La2RuSi [R3m]; r²SCAN (remark: doubtful: the average over energy may be far from the value at the Fermi level itself, and can even change the other way); density of states within about 0.4 eV of the Fermi level: 0.994 states/eV per atom
Mo2AlN [P63/mmc], P substituting for N, 12.5% P; PBEsol; density of states within about 0.4 eV of the Fermi level: 0.785 states/eV per atom
Ni7MnMg4 [Cmm2], pair in the close arrangement; PBEsol; density of states within about 0.4 eV of the Fermi level: 0.851 states/eV per atom; largest spin moment on one atom: 2.580 μB; interaction energy of the pair (negative for attraction): 0.192 eV
K2TiFeO6 [P4mm], Pb substituting for Ti, 1 in 4; PBEsol; density of states within about 0.4 eV of the Fermi level: 0.325 states/eV per atom; spin polarisation near the Fermi level: 19.57 %; net spin moment of the cell: 10.05 μB; largest spin moment on one atom: 1.937 μB
Tl2TcCl6 [Fm-3m], neutral Tl-on-Tc antisite, 36-atom cell; MS-PBEl; density of states within about 0.4 eV of the Fermi level: 0.654 states/eV per atom
Ir6FeMo [P4/mmm], Nb_Mo, 1-in-4 replacement; PBEsol (remark: not the ground state); density of states within about 0.4 eV of the Fermi level: 0.843 states/eV per atom; spin polarisation near the Fermi level: 3.11 %; net spin moment of the cell: 13.26 μB; largest spin moment on one atom: 2.808 μB
AlPdV6 [Pm-3]; LDA; density of states within about 0.4 eV of the Fermi level: 1.357 states/eV per atom
Cr3W5N8 [P3m1]; AM05; density of states within about 0.4 eV of the Fermi level: 0.551 states/eV per atom; spin polarisation near the Fermi level: 20.75 %; largest spin moment on one atom: 1.822 μB
Cr3Si-type PtMo3, Pd_Mo, 4.17% Pd-doped; HSE06 (remark: doubtful); density of states within about 0.4 eV of the Fermi level: 0.704 states/eV per atom
ZnRu6Hf [P-6m2]; PBEsol; density of states within about 0.4 eV of the Fermi level: 1.124 states/eV per atom; shear modulus (Hill average): 84.77 GPa; Young's modulus (Hill average): 229.1 GPa; elastic constant C11: 360.0 GPa; elastic constant C12: 200.2 GPa; elastic constant C13: 188.1 GPa
Au7Cu2 [P-31m], Pd substituting for Au (next to 6 Au and 6 Cu), 1 in 21; HSE06 (remark: doubtful); density of states within about 0.4 eV of the Fermi level: 0.192 states/eV per atom
MgSnIn4S8 [R3m], Si substituting for In (4-fold site), 1 in 8; PBEsol; density of states within about 0.4 eV of the Fermi level: 0.205 states/eV per atom
AlB2-type TaB2 [P6/mmm], Br substituting for B, 1 in 16; r²SCAN; density of states within about 0.4 eV of the Fermi level: 0.278 states/eV per atom
AlPd2ScSr [I-4m2], neutral Sr_i, simulation box of 25 atoms; r²SCAN; density of states within about 0.4 eV of the Fermi level: 0.664 states/eV per atom
SnLa4AsS2 [P2/m], Pb_As, 1-in-4 replacement; r²SCAN; density of states within about 0.4 eV of the Fermi level: 0.335 states/eV per atom
Ga3AuPd2Mg3 [P-62m]; HSE03 (remark: doubtful); density of states within about 0.4 eV of the Fermi level: 0.264 states/eV per atom
CoFeSi [P-62m]; PBEsol; density of states within about 0.4 eV of the Fermi level: 0.898 states/eV per atom; spin polarisation near the Fermi level: -49.64 %; largest spin moment on one atom: 2.209 μB
Cu2NpGe2 [I4/mmm]; LDA; density of states within about 0.4 eV of the Fermi level: 1.559 states/eV per atom; spin polarisation near the Fermi level: 83.23 %; largest spin moment on one atom: 3.527 μB [measured: ordered moment 1.2 μB (ThCr2Si2 type, for Np)]
Bi4GaIn3 [P-43m], Si_Ga, 1-in-4 replacement; PBEsol; density of states within about 0.4 eV of the Fermi level: 0.520 states/eV per atom
Ca2PtAu [P4/mmm], Cu substituting for Au, 1 in 8; r2SCAN+SOC; density of states within about 0.4 eV of the Fermi level: 0.433 states/eV per atom
Hg4Po3Te [Pm-3m]; SCAN; density of states within about 0.4 eV of the Fermi level: 0.547 states/eV per atom
AgAu4Ba2Si3 [P-4m2], neutral Ag_Au (site 2 of 3), simulation box of 30 atoms; HSE06; density of states within about 0.4 eV of the Fermi level: 0.333 states/eV per atom
W3TaSe8 [Imm2], As_Se (site 4 of 4), 1-in-16 replacement; rVV10; density of states within about 0.4 eV of the Fermi level: 0.339 states/eV per atom
SnNiPd6 [P4/mmm]; r²SCAN (remark: doubtful: the average over energy may be far from the value at the Fermi level itself, and can even change the other way); density of states within about 0.4 eV of the Fermi level: 1.310 states/eV per atom
Al4CuRu3 [Pmmm], neutral Al_Ru (8-fold site), simulation box of 32 atoms; r2SCAN+SOC; density of states within about 0.4 eV of the Fermi level: 0.296 states/eV per atom
SnCuMgS4 [Imma], Zn_Mg, 1-in-4 replacement; HSE06; density of states within about 0.4 eV of the Fermi level: 0.539 states/eV per atom
Ni4RhHf [F-43m], Cu_Rh, 1-in-4 replacement; r²SCAN; density of states within about 0.4 eV of the Fermi level: 1.059 states/eV per atom
AuAsTe4 [C2/m], neutral Au_i, simulation box of 36 atoms; HSE06; density of states within about 0.4 eV of the Fermi level: 0.439 states/eV per atom
B33 HfPt [Cmcm], neutral Pt vacancy, 24-atom cell; HSE06; density of states within about 0.4 eV of the Fermi level: 0.443 states/eV per atom
GaNb6Ti [Amm2], Hf_Ti, 1-in-4 replacement; LDA; density of states within about 0.4 eV of the Fermi level: 1.035 states/eV per atom
Zn3RuCa2 [R-3m], neutral H_i, simulation box of 24 atoms; SG4; density of states within about 0.4 eV of the Fermi level: 0.496 states/eV per atom
Al3NiHf2 [R-3m]; vdW-DF3-opt2; density of states within about 0.4 eV of the Fermi level: 0.809 states/eV per atom